DFT results

Task: estimate the DFT (r2SCAN) result for a P substitutional on Se adjacent to a Se-site vacancy in 2H-Se2W in P63/mmc (2H polytype, at the measured lattice, charge -1, atom: Se with 3 W at 2.49 to 2.51 Å, 3.5 Å from the defect).
Answer: QTAIM atomic charge of Se in the ground state -0.55 e and change in Se Bader charge relative to the perfect crystal -0.01 e